DFT results

Formula & Space group & measured & Functional & Result \\
\hline
Hg$_{6}$B$_{8}$O$_{15}$ & P2/c & - & r2SCAN+rVV10 & enthalpy of formation -1.87 eV/atom \\
Sr$_{6}$NiZn$_{3}$ & C2/m & - & DFT (r2SCAN) & D$_{calc}$ 3.68 g/cm3; energy of cohesion 2.09 eV/atom; D(E$_{F}$) 0.77 per eV per atom \\
MgMn$_{2}$O$_{4}$ (magnesium manganese(III) oxide) & Imma & MgMn2O4 (phase not stated): saturation moment per atom 0.029 μB (4.2 K, approximate) & DFT (PBE) & net magnetic moment μ 0.29 μB per atom \\
MnNi6CuH2 & Fm-3m & - & DFT (r2SCAN) & enthalpy of formation -0.04 eV/atom \\
La$_{4}$BiO$_{4}$Br & Cmmm & - & r2SCAN, under hydrostatic pressure & bulk modulus K under hydrostatic loading 64 GPa \\
BaBOF$_{3}$ & P2$_{1}$/c & - & DFT (r2SCAN) & D$_{calc}$ 4.72 g/cm3; decomposition energy (negative if stable) -24 meV atom⁻¹; energy of cohesion 5.85 eV/atom \\
TaNiGa & F-43m & - & r2SCAN+rVV10 & net magnetic moment μ 0.00 μB per atom \\
NaLiZnSi & F-43m & - & DFT (r2SCAN) & enthalpy of formation -0.10 eV/atom \\